Simulation summary

Crystal, Symmetry, Case, Functional, Remark, Formation energy E_f [eV]
Ga₂AlAsSb₂, Cm, "neutral Ga vacancy (next to 1 As and 3 Sb), 36 atoms per supercell, pure elements as reference", PET-MAD-S 1.6 (machine-learned potential), -, 2.6
Sb2SSeTe, R3m, "neutral Te interstitial, 35-atom cell, from the pure elements", SevenNet-0+D3(BJ) (machine-learned potential), -, 1.3
Ni₂AuSn, Fm3̄m, "neutral Au vacancy, 32 atoms per supercell, pure elements as reference", MACE-MPA-0 (machine-learned potential), -, 0.8
Ta6C2N, P312, "neutral C vacancy (site 1 of 2), 27-atom cell, from the pure elements", PBE, doubtful: it includes the strain energy of another functional's geometry, 2.5
BaAgAs, P6₃/mmc, "neutral Ba vacancy, 24 atoms per supercell, pure elements as reference", LAK, doubtful: it includes the strain energy of another functional's geometry, 3.7
Cd3S2Se, Imm2, "neutral Cd vacancy (next to 2 S and 2 Se), 30-atom cell, from the pure elements", r²SCAN, -, 3.8
ZrTaC₂, R3̄m, "neutral Ta vacancy, 28 atoms per supercell, pure elements as reference", PBEsol, -, 6.9
ordered In₀.₅GaAl₀.₅O₃, Cm, "neutral interstitial Li, 30 atoms per supercell, pure elements as reference", SevenNet-0+D3(BJ) (machine-learned potential), -, -0.8